## tetragonal In2CdGeP4 [I-42m]
the study of doping limits (r2SCAN, against HSE06's band edges) results
upper limit of the Fermi level under n-type doping, measured down from the CBM: 0.153 eV
p-type dopability limit above the valence band edge: 0.45 eV

## PdP2 [C2/c]
the study of doping limits (r2SCAN, against HSE06's band edges) results
upper limit of the Fermi level under n-type doping, measured down from the CBM: -1.03 eV
p-type dopability limit above the valence band edge: -1.17 eV
minimum of the electron and hole doping limits: -1.17 eV

## γ-In2Se3 [P61]
the study of doping limits (r2SCAN+rVV10, against HSE06's band edges) results
upper limit of the Fermi level under n-type doping, measured down from the CBM: -0.24 eV
p-type dopability limit above the valence band edge: 0.52 eV

## tetragonal AlMg2AgTe4 [I-42m]
the study of doping limits (r2SCAN, against HSE06's band edges) results
upper limit of the Fermi level under n-type doping, measured down from the CBM: 0.926 eV
p-type dopability limit above the valence band edge: 0.53 eV

## kilchoanite (tricalcium disilicate)
the study of doping limits (r2SCAN, against HSE06's band edges) results
upper limit of the Fermi level under n-type doping, measured down from the CBM: 0.72 eV
p-type dopability limit above the valence band edge: 1.28 eV

## monoclinic Cu2SiTe3 [Cc]
the study of doping limits (r2SCAN, against HSE06's band edges) results
upper limit of the Fermi level under n-type doping, measured down from the CBM: 0.514 eV
p-type dopability limit above the valence band edge: -0.70 eV

## monoclinic Ga2BaAs2 [P2_1/c]
the study of doping limits (r2SCAN, against HSE06's band edges) results
upper limit of the Fermi level under n-type doping, measured down from the CBM: 0.22 eV
p-type dopability limit above the valence band edge: -0.44 eV
minimum of the electron and hole doping limits: -0.44 eV

## KSi3As3 [Pbam]
the study of doping limits (r2SCAN, against HSE06's band edges) results
upper limit of the Fermi level under n-type doping, measured down from the CBM: 0.06 eV
p-type dopability limit above the valence band edge: -0.16 eV
minimum of the electron and hole doping limits: -0.16 eV

## cubic Zn3CdS4 [P-43m]
the study of doping limits (r2SCAN, against HSE06's band edges) results
upper limit of the Fermi level under n-type doping, measured down from the CBM: -0.07 eV
p-type dopability limit above the valence band edge: -0.15 eV
higher of the two doping limits, each measured into the gap from its band edge: -0.07 eV

## zinc-blende cadmium telluride
the study of doping limits (r2SCAN+rVV10, against HSE06's band edges) results
upper limit of the Fermi level under n-type doping, measured down from the CBM: -0.281 eV
p-type dopability limit above the valence band edge: -0.25 eV

## orthorhombic AuMgRbS2 [Cmme]
the study of doping limits (r2SCAN, against HSE06's band edges) results
upper limit of the Fermi level under n-type doping, measured down from the CBM: 0.99 eV